{"formula": "gaseous InHFCl⁻", "case": "doublet, anion of: chlorofluorohydridoindium", "xc": "ωB97X-D3(BJ)", "q_Hirshfeld(In) [e]": 0.13, "q_Hirshfeld(H) [e]": -0.20, "q_Hirshfeld(F) [e]": -0.47, "q_Hirshfeld(Cl) [e]": -0.47, "unpaired spin population on indium from Hirshfeld analysis": 0.74, "unpaired spin population on hydrogen from Hirshfeld analysis": 0.14}
{"formula": "isolated Br atom on suspended monolayer h-BN with one N monovacancy", "case": "the relaxed defect's two sides differ, and one is called the upper, where it lands from above", "xc": "r2SCAN+rVV10", "height above the sheet's mid-plane [Å]": 2.38, "Bader charge q on the Br atom [e]": -0.63, "magnetic moment in the PAW sphere of Br [μB]": 0.00, "closest Br···B contact distance between guest and sheet [Å]": 2.00, "largest shift in position of a sheet atom [Å]": 0.83, "total spin moment Ms [μB]": 0.00}
{"formula": "2H-MoSe2 (P63/mmc) with a substitutional Ta_Mo density of 6.7×10²⁰ cm⁻³ (4.17% of the Mo sublattice)", "case": "periodically doped bulk layered solid, neutral dopants, cell held at the pristine r2SCAN+rVV10 size and shape, no spin-orbit interaction", "xc": "LAK on r2SCAN+rVV10 geometries", "remark": "the same calculation in HSE06 missed its lab check; the sampled k-points may miss some valleys", "m*h,opt of the undoped host at matched carrier density with jellium compensation [mₑ]": 0.993, "unscreened plasmon energy of the undoped host at matched hole density in a homogeneous neutralizing background [eV]": 0.967}
{"formula": "α-cristobalite SiO2(101) with a single-silanol density of 4.9 nm⁻²", "case": "band of the O-H stretch of hydrogen-bonded OH bonded to Si (the 2nd highest in wavenumber of 3 such; one mode per cell) at the reacting site after the step O-H* + Si(nPr)(OMe)3 → O-Si(nPr)(OMe)2* + MeOH, cell area 1.6 nm²", "xc": "rev-vdW-DF2", "remark": "the product may have lower forms", "avg. bond length (stretching bonds) [Å]": 0.985}
{"formula": "Ti-site co-substituted CaTiO3 perovskite (1 Y + 1 Nb, 8-f.u. cell)", "case": "minimum-energy configuration among those sampled, fully optimized, P1 symmetry, a ≤ b ≤ c in pseudocubic notation, monodomain, clamped-cell response at 0 K", "xc": "r2SCAN+rVV10 with PBEsol's Born charges and ε∞", "remark": "this method missed its lab check; seems to include a switch that may be irreversible; the cell is polar, so this may be a frozen ferroelectric's response; r2SCAN+rVV10 overestimates undoped CaTiO3's permittivity", "differential permittivity along a averaged over fields from −1 to +1 MV/cm": 163, "polarization change ΔP along a under 1 MV/cm applied in the dielectrically stiffer sense [μC/cm2]": 8.12, "stored energy density ∫E dP from 0 to 1 MV/cm along a, in the stiffer sense [J/cm³]": 3.33, "change in a-axis polarization from 0 to 1 MV/cm for the field polarity with the larger response [μC/cm2]": 20.60, "volumetric energy density on charging to 1 MV cm⁻¹ in the dielectrically softer sense along a [J/cm³]": 8.50}
{"formula": "the gas-phase reaction ZnCl(O2CH) → ZnCl + O2CH", "xc": "a collision-limit estimate on ωB97M-V//PBE0-D3(BJ)", "remark": "not checked against measurements", "upper limit of log10 k∞ (k∞ in s⁻¹) at 200 °C": -29.1, "upper limit of log10 k∞ (k∞ in s⁻¹) at 300 °C": -20.8, "upper limit of log10 k∞ (k∞ in s⁻¹) at 400 °C": -14.9}
{"formula": "interstitial hydrogen near the 4H-SiC(1-100)/SiO2 interface", "case": "0.1 Å into the 4H-SiC from interface 1, bonded to 1 O at charge +1, bonded to 1 O at charge -1", "xc": "r²SCAN", "remark": "one site in one model; the H stays a proton, with its electrons on the stack's own atoms; its depth differs with its charge; the same calculation in HSE06 missed its lab check", "disproportionation energy U_eff for 2 D^q → D^(q+1) + D^(q−1), q = 0 [eV]": 0.47}
{"formula": "Si", "sg": "Fd-3m", "case": "constant hydrostatic P = 4 GPa, tension ∥ [100], other σij relaxed, σ and ε referenced to the state under P alone", "xc": "r²SCAN", "remark": "not checked against measurements", "ideal tensile strength (ITS, first local maximum in true stress) [GPa]": 32.7, "nominal tensile strain at the stress maximum [%]": 25}
{"formula": "a bilayer of α-In2Se3-type Ga2Se3 (fourfold side down) in AbBcA CbBaC stacking", "case": "sites lettered from the bottom, anions in capitals", "xc": "HSE06-D3(BJ) on r2SCAN+rVV10 geometries", "remark": "not checked against measurements; sensitive to the layer spacing, which this method didn't relax", "energy relative to AbBcA BaAcB stacking [meV per unit cell]": 1.75}
{"formula": "atomic O on the ferromagnetic Ni(111) surface", "case": "O coverage 2.1 atoms/nm², lowest-energy site", "xc": "BEEF-vdW on rescaled rev-vdW-DF2 geometries", "remark": "the same calculation in rev-vdW-DF2 missed its lab check on pure metals", "ΔE_ads for H2O(g) + * → O* + H2(g) (negative if exothermic) [eV]": 0.11}
{"formula": "rutile TiO2", "sg": "P42/mnm", "case": "chromium-on-titanium substitution (Cr_Ti)", "xc": "HSE06", "Cr–O nearest-neighbour bond length for charge +2 [Å]": 1.63, "off-center displacement of Cr (charge state +2) [Å]": 0.28, "Cr–O nearest-neighbour bond length for charge +1 [Å]": 1.61, "off-center displacement of Cr (charge state +1) [Å]": 0.25, "Cr–O nearest-neighbour bond length for charge 0 [Å]": 1.88, "off-center displacement of Cr (charge state 0) [Å]": 0.02}
{"formula": "metathesis reaction IrF6 + SiH2Cl2 → IrClF5 + SiH2ClF in the gas phase", "xc": "ωB97X-D3(BJ)", "d(Ir-F) for the reacting bond of reactant 1 [Å]": 1.83, "MBO of the reacting Ir–F bond in reactant 1": 0.96, "Hirshfeld atomic charge on iridium in reactant 1 [e]": 0.87, "Si–Cl interatomic distance for the bond undergoing reaction in the second reactant [Å]": 2.04, "BO_Mayer(Si–Cl) of the reacting bond in reactant 2": 1.18, "net atomic charge of Si in the second reactant from Hirshfeld analysis [e]": 0.35}
{"formula": "InGaZnO4 in the amorphous phase", "case": "O atom (bonded to 2 In, 1 Ga and 1 Zn; 3.33 Å from the defect) at interstitial H (charge -1; as H on metal; nearest metals Ga at 1.7 Å, Zn at 1.7 Å, Zn at 2.8 Å, Ga at 3.1 Å and Zn at 3.2 Å)", "xc": "r²SCAN", "remark": "not checked against measurements; a learned potential made the glass; usually not the lowest form at this charge; without the cell's charged background, about 0.2 eV higher per unit of positive charge; with the core hole its sign may differ", "O 1s binding energy shift without final-state effects, relative to the O average in the defect-free film [eV]": 0.18, "initial-state ΔBE(O 1s) vs. the same atom without the defect [eV]": -0.03}
{"formula": "TaN", "sg": "P-6m2", "case": "WC-type phase, stretched in the [10-11] direction under uniaxial stress conditions", "xc": "r²SCAN", "transverse strain ε⊥ orthogonal to [-12-10] and the load under an applied tensile strain of 12.5% [%]": -3.0, "transverse strain ε⊥ orthogonal to [-12-10] and the load under an applied tensile strain of 13.8% [%]": -3.5, "transverse strain ε⊥ orthogonal to [-12-10] and the load under an applied tensile strain of 15% [%]": -4.1}
{"formula": "the gas-phase ion-pair formation e⁻ + TiCl3(OCH2CF3) → TiCl3⁻ + OCH2CF3⁺ (rearranged) + e⁻", "xc": "B2GP-PLYP-D3(BJ)//ωB97X-D3(BJ)", "remark": "not checked against measurements", "0 K thermochemical threshold energy [eV]": 10.04}
{"formula": "clean Cu(111)", "case": "HfCl4 adsorbed on a full inhibitor layer of HCOOH (bound by HCOOH → CHO2* + ½ H2; 6.7 per nm²), 1.48 nm² surface unit cell, gas-phase pressure of 10 Pa", "xc": "transition-state theory on rev-vdW-DF2//r2SCAN+rVV10", "remark": "not checked against measurements; the inhibitors move aside, over an unknown barrier; with estimated vibrations", "log10(equilibrium coverage) of the molecularly adsorbed species at 250 °C, as a fraction of sites and with reactions neglected": -0.1}